DFT results

r2SCAN meta-GGA gives a Ga atom (bonded to 4 O; 2.57 Å from the defect) at interstitial H (charge -1; as a hydroxyl; nearest metals Ga at 2.4 Å, Ga at 2.6 Å, Zn at 2.7 Å, Ga at 2.8 Å and Ga at 2.8 Å) in amorphous GaZnO_x (Ga/Zn = 1/1) (remark: not checked against measurements; a learned potential made the glass; metals trap two of the electrons; without the cell's charged background, about 0.2 eV higher per unit of positive charge; with the core hole its sign may differ) a ΔE$_B$(Ga 1s, initial state) with respect to the pristine-film Ga average of -0.22 eV and a ΔE$_B$(Ga 1s, initial state) with respect to the same site in the defect-free cell of 0.08 eV.
r2SCAN meta-GGA predicts that a Ga atom (neighbours O at 1.84, 1.88 and 1.90 Å; H at 1.51 Å; nearest metal In at 2.85 Å; 1.51 Å from the defect) at an O vacancy holding one H (charge -1; as H on metal; the missing O was bonded to 1 In and 2 Ga; nearest metals Ga at 1.7 Å, Ga at 1.9 Å, In at 2.2 Å, In at 3.2 Å and Ga at 3.5 Å) in amorphous In-Ga oxide (In:Ga = 1:2) (remark: not checked against measurements; a learned potential made the glass; the structure isn't a minimum in HSE06; metals trap two of the electrons, and in HSE06 such forms are almost never as stable as charge +1; without the cell's charged background, about 0.2 eV higher per unit of positive charge; with the core hole its sign may differ) has a ΔE$_B$(Ga 1s, initial state) with respect to the pristine-film Ga average of -0.22 eV and a ΔE$_B$(Ga 1s, initial state) with respect to the same site in the defect-free cell of -0.08 eV.